First-principles data

Nb2PS10 in P2_12_12 by HSE06 (remark: or more) → hole mass in HSE06, in the heaviest direction 50 mₑ